Task: estimate the SevenNet-l3i5 (machine-learned potential) result for a neutral Ag-on-Ga antisite (site 2 of 3) in Mg2AgGa8 (P4/mmm) (33-atom cell, from the pure elements).
Answer: formation energy -0.2 eV